Calculated properties

CsTaW₃O₁₂ (cesium tantalum tungsten oxide) in No. 198 / PBEsol (remark: with most of the surface rearranged) / average surface energy γ_avg of the Wulff particle: 0.61 J/m² / area fraction of the dominant facet family in the Wulff shape: 61 % / Wulff shape flatness: 1 / Wulff shape elongation: 1 / sphericity of the Wulff shape: 0.89 / formation energy of a 5-nanometer particle: -2.321 eV/atom
CaNi₃O₆ (calcium nickel oxide) in No. 176 / r2SCAN+U / average surface energy γ_avg of the Wulff particle: 1.08 J/m² / Wulff shape flatness: 1 / sphericity of the Wulff shape: 0.94 / formation energy of a 5-nanometer particle: -1.316 eV/atom
KSb(PO₄)₂ in No. 148 / r2SCAN / average surface energy γ_avg of the Wulff particle: 0.50 J/m² / area fraction of the dominant facet family in the Wulff shape: 58 % / Wulff shape flatness: 2.77 / Wulff shape elongation: 1 / sphericity of the Wulff shape: 0.74 / formation energy of a 5-nanometer particle: -2.103 eV/atom
barium bismuthate in No. 2 / r2SCAN / average surface energy γ_avg of the Wulff particle: 0.53 J/m² / area fraction of the dominant facet family in the Wulff shape: 24 % / Wulff shape flatness: 1.19 / Wulff shape elongation: 1.09 / formation energy of a 5-nanometer particle: -1.869 eV/atom
WMo₂O₆ (tungsten molybdenum oxide) in No. 87 / r2SCAN+U / average surface energy γ_avg of the Wulff particle: 0.92 J/m² / area fraction of the dominant facet family in the Wulff shape: 30 % / Wulff shape flatness: 1 / Wulff shape elongation: 1.53 / sphericity of the Wulff shape: 0.93 / formation energy of a 5-nanometer particle: -1.890 eV/atom
La₃Ni₄Br (lanthanum nickel bromide) in No. 166 / r2SCAN / average surface energy γ_avg of the Wulff particle: 0.67 J/m² / area fraction of the dominant facet family in the Wulff shape: 46 % / Wulff shape flatness: 2.24 / Wulff shape elongation: 1 / sphericity of the Wulff shape: 0.83 / formation energy of a 5-nanometer particle: -0.520 eV/atom
KLuZrO₄ (potassium lutetium zirconium oxide) in No. 113 / r2SCAN / average surface energy γ_avg of the Wulff particle: 0.59 J/m² / area fraction of the dominant facet family in the Wulff shape: 62 % / Wulff shape flatness: 3.29 / Wulff shape elongation: 1 / sphericity of the Wulff shape: 0.72 / formation energy of a 5-nanometer particle: -3.226 eV/atom
Th₃Pd₂₀Ge₆ (thorium palladium germanide) in No. 225 / PBEsol / average surface energy γ_avg of the Wulff particle: 1.28 J/m² / area fraction of the dominant facet family in the Wulff shape: 78 % / Wulff shape flatness: 1 / Wulff shape elongation: 1 / sphericity of the Wulff shape: 0.91 / formation energy of a 5-nanometer particle: -0.530 eV/atom
scandium(III) sulfide in No. 2 / r2SCAN (remark: with most of the surface rearranged) / average surface energy γ_avg of the Wulff particle: 0.27 J/m² / area fraction of the dominant facet family in the Wulff shape: 69 % / Wulff shape flatness: 4.06 / Wulff shape elongation: 1.27 / sphericity of the Wulff shape: 0.62 / formation energy of a 5-nanometer particle: -2.090 eV/atom
Bi17Se2 in R-3m / r2SCAN+rVV10 / average surface energy γ_avg of the Wulff particle: 0.39 J/m² / area fraction of the dominant facet family in the Wulff shape: 33 % / Wulff shape flatness: 1.45 / Wulff shape elongation: 1 / sphericity of the Wulff shape: 0.88 / formation energy of a 5-nanometer particle: 0.051 eV/atom
KLa₆Hf₁₀Se₆S₂₀ in No. 12 / r2SCAN / average surface energy γ_avg of the Wulff particle: 0.24 J/m² / area fraction of the dominant facet family in the Wulff shape: 75 % / Wulff shape flatness: 5.43 / Wulff shape elongation: 1.1 / sphericity of the Wulff shape: 0.57 / formation energy of a 5-nanometer particle: -1.935 eV/atom
Ba3Ga2N4 in Pnna / r2SCAN / average surface energy γ_avg of the Wulff particle: 0.70 J/m² / area fraction of the dominant facet family in the Wulff shape: 49 % / Wulff shape flatness: 1.07 / Wulff shape elongation: 1.25 / sphericity of the Wulff shape: 0.92 / formation energy of a 5-nanometer particle: -0.614 eV/atom
Y₄Te₅ (yttrium telluride) in No. 87, face: (0 0 1) / r2SCAN / average surface energy γ_avg of the Wulff particle: 0.41 J/m² / area fraction of the dominant facet family in the Wulff shape: 62 % / Wulff shape flatness: 1.2 / Wulff shape elongation: 1 / sphericity of the Wulff shape: 0.80 / formation energy of a 5-nanometer particle: -1.529 eV/atom
MgV₂Mo₆S₁₆ (magnesium vanadium molybdenum sulfide) in No. 58 / r2SCAN / average surface energy γ_avg of the Wulff particle: 0.58 J/m² / area fraction of the dominant facet family in the Wulff shape: 57 % / Wulff shape flatness: 3.92
Bi₃CrGeVO₁₂ in No. 11 / r2SCAN / average surface energy γ_avg of the Wulff particle: 0.40 J/m² / area fraction of the dominant facet family in the Wulff shape: 36 % / Wulff shape flatness: 1.18 / Wulff shape elongation: 1.82 / sphericity of the Wulff shape: 0.81 / formation energy of a 5-nanometer particle: -1.729 eV/atom
Nd₄Si₄O₅N₆ in No. 198 / r2SCAN (remark: with most of the surface rearranged) / average surface energy γ_avg of the Wulff particle: 1.66 J/m² / Wulff shape flatness: 1 / Wulff shape elongation: 1 / sphericity of the Wulff shape: 0.94 / formation energy of a 5-nanometer particle: -2.164 eV/atom
Li₁₃Nb₁₆O₃₂ (lithium niobium oxide) in No. 164 / r2SCAN / average surface energy γ_avg of the Wulff particle: 0.57 J/m² / area fraction of the dominant facet family in the Wulff shape: 77 % / Wulff shape flatness: 6.2 / Wulff shape elongation: 1 / sphericity of the Wulff shape: 0.55 / formation energy of a 5-nanometer particle: -2.511 eV/atom
Hf₂CuSi₂PSe in No. 129 / r2SCAN+rVV10 / average surface energy γ_avg of the Wulff particle: 0.74 J/m² / area fraction of the dominant facet family in the Wulff shape: 71 % / Wulff shape flatness: 5.25 / Wulff shape elongation: 1 / sphericity of the Wulff shape: 0.62 / formation energy of a 5-nanometer particle: -0.755 eV/atom
CuTaO3 in R-3c / r2SCAN+U (remark: with most of the surface rearranged) / average surface energy γ_avg of the Wulff particle: 0.99 J/m² / area fraction of the dominant facet family in the Wulff shape: 29 % / Wulff shape flatness: 1 / Wulff shape elongation: 1.05 / sphericity of the Wulff shape: 0.96 / formation energy of a 5-nanometer particle: -2.277 eV/atom
K₂CeY₂Zr₂O₁₀ in No. 139 / r2SCAN / average surface energy γ_avg of the Wulff particle: 0.53 J/m² / area fraction of the dominant facet family in the Wulff shape: 59 % / Wulff shape flatness: 3.46 / Wulff shape elongation: 1 / sphericity of the Wulff shape: 0.71 / formation energy of a 5-nanometer particle: -3.315 eV/atom
Cs₂HgSnS₄ (cesium mercury tin sulfide) in No. 14 / r2SCAN+rVV10 / average surface energy γ_avg of the Wulff particle: 0.22 J/m² / area fraction of the dominant facet family in the Wulff shape: 50 % / Wulff shape flatness: 1.11 / Wulff shape elongation: 1.33 / sphericity of the Wulff shape: 0.89 / formation energy of a 5-nanometer particle: -0.836 eV/atom
KLaTe₂ (potassium lanthanum telluride) in No. 166 / r2SCAN+rVV10 / average surface energy γ_avg of the Wulff particle: 0.41 J/m² / area fraction of the dominant facet family in the Wulff shape: 83 % / Wulff shape flatness: 1.09 / Wulff shape elongation: 1 / sphericity of the Wulff shape: 0.84 / formation energy of a 5-nanometer particle: -1.606 eV/atom
RbCrTiO₄ (rubidium chromium titanium oxide) in No. 11 / r2SCAN / average surface energy γ_avg of the Wulff particle: 0.69 J/m² / area fraction of the dominant facet family in the Wulff shape: 40 % / Wulff shape flatness: 1.63 / Wulff shape elongation: 1.11 / sphericity of the Wulff shape: 0.85 / formation energy of a 5-nanometer particle: -2.647 eV/atom
Zr₄Nb₄Si₈Sb₄Se₃S in No. 99 / PBEsol / average surface energy γ_avg of the Wulff particle: 0.81 J/m² / area fraction of the dominant facet family in the Wulff shape: 64 % / Wulff shape flatness: 3.84 / Wulff shape elongation: 1 / sphericity of the Wulff shape: 0.69 / formation energy of a 5-nanometer particle: -0.700 eV/atom
KMo₂O₄ (potassium molybdenum oxide) in No. 2 / r2SCAN / average surface energy γ_avg of the Wulff particle: 0.67 J/m² / area fraction of the dominant facet family in the Wulff shape: 32 % / Wulff shape flatness: 1.5 / sphericity of the Wulff shape: 0.83 / formation energy of a 5-nanometer particle: -1.961 eV/atom
CsAlS3 in P21/c / r2SCAN+rVV10 / average surface energy γ_avg of the Wulff particle: 0.27 J/m² / area fraction of the dominant facet family in the Wulff shape: 49 % / Wulff shape flatness: 1.07 / Wulff shape elongation: 2.99 / sphericity of the Wulff shape: 0.80 / formation energy of a 5-nanometer particle: -1.160 eV/atom
Fe2P-type palladium silicide / r2SCAN / average surface energy γ_avg of the Wulff particle: 1.52 J/m² / area fraction of the dominant facet family in the Wulff shape: 44 % / Wulff shape flatness: 1.03 / Wulff shape elongation: 1 / sphericity of the Wulff shape: 0.97 / formation energy of a 5-nanometer particle: -0.517 eV/atom
intermetallic Ti₅Ga₄ in No. 193, face: (0 0 1) / r2SCAN / average surface energy γ_avg of the Wulff particle: 1.80 J/m² / area fraction of the dominant facet family in the Wulff shape: 30 % / Wulff shape flatness: 1.09 / Wulff shape elongation: 1 / sphericity of the Wulff shape: 0.97 / formation energy of a 5-nanometer particle: -0.278 eV/atom
9R-BaRuO3 in R-3m / r2SCAN / average surface energy γ_avg of the Wulff particle: 0.94 J/m² / area fraction of the dominant facet family in the Wulff shape: 47 % / Wulff shape flatness: 1 / Wulff shape elongation: 1.28 / sphericity of the Wulff shape: 0.92 / formation energy of a 5-nanometer particle: -1.937 eV/atom
CsIr₂Ge₂ (cesium iridium germanide) in No. 139 / r2SCAN / average surface energy γ_avg of the Wulff particle: 0.64 J/m² / area fraction of the dominant facet family in the Wulff shape: 55 % / Wulff shape flatness: 2.77 / Wulff shape elongation: 1 / sphericity of the Wulff shape: 0.79 / formation energy of a 5-nanometer particle: -0.163 eV/atom
nickel gallate in No. 11 / r2SCAN+U (remark: with most of the surface rearranged) / average surface energy γ_avg of the Wulff particle: 0.91 J/m² / area fraction of the dominant facet family in the Wulff shape: 55 % / Wulff shape flatness: 1.62 / Wulff shape elongation: 1.04 / sphericity of the Wulff shape: 0.78 / formation energy of a 5-nanometer particle: -1.813 eV/atom
ThSb3N in P21/m / r2SCAN+rVV10 / average surface energy γ_avg of the Wulff particle: 0.61 J/m² / area fraction of the dominant facet family in the Wulff shape: 30 % / Wulff shape flatness: 1.37 / Wulff shape elongation: 1.35 / sphericity of the Wulff shape: 0.86 / formation energy of a 5-nanometer particle: -0.675 eV/atom